DFT results

Task: estimate the MACE-MPA-0 (machine-learned potential) result for wurtzite-derived Mg2PN3 (under biaxial strain of +1.2% in the (100) plane).
Answer: strain-induced change in total energy 2.730 meV/atom and ⟨σ_∥⟩ (tension positive) 3.289 GPa